CrSbF6 (R-3), +3% shear strain between [1-100] and [0001] by HSE06 => mean nearest-neighbour distance 1.947 Å, minimum first-shell coordination distance d_min of Sb 2.184 Å, distance from Sb to its farthest first-shell neighbor 2.205 Å
Ti4Mg3 (P6/mmm), on the lattice of Ti4Al3 by r2SCAN => mean nearest-neighbour distance 2.528 Å, average Mg-site bond length (12 nearest neighbors) 2.796 Å
TiZr2Al (I4/mmm), on the lattice of ScZr2Al by r2SCAN => mean nearest-neighbour distance 3.055 Å, average Ti-site bond length (12 nearest neighbors) 3.103 Å
NbNi2Si2 (#139), constrained to the ZrNi2Si2 lattice by r2SCAN => mean nearest-neighbour distance 2.381 Å, average Nb-site bond length (16 nearest neighbors) 2.975 Å
Ni5Ag (P4/mmm), on the lattice of Ni5Cu by r2SCAN => mean nearest-neighbour distance 2.394 Å, average Ag-site bond length (12 nearest neighbors) 2.590 Å
Pb2SnGeP4 (#82), constrained to the Cd2SnGeP4 lattice by r2SCAN => mean nearest-neighbour distance 2.371 Å, average Pb-site bond length (4 nearest neighbors) 2.699 Å
wurtzite BeO (#186), (10-10) biaxial strain, ε_∥ = +2%, ε_⊥ = 0 by r2SCAN => mean nearest-neighbour distance 1.655 Å, minimum first-shell coordination distance d_min of Be 1.655 Å, distance from Be to its farthest first-shell neighbor 1.685 Å
Ce2O2S (#164), constrained to the Sm2O2S lattice by PBEsol => mean nearest-neighbour distance 2.419 Å, average Ce-site bond length (4 nearest neighbors) 2.312 Å